First-principles data

r²SCAN+rVV10 run on Ca₂HgI₄ (space group R3̄m) finished: lattice parameter a = 4.437 Å, unit-cell edge length c = 49.74 Å